Computed values

A surface Ga atom (bonded to 3 As; 0.7 Å below the surface's top heavy atom; one of 6 alike) of pristine GaAs(110) was studied in r²SCAN+rVV10, where its minimum Ga–As bond length equals 2.41 Å and its largest bond length d(Ga–As) equals 2.42 Å.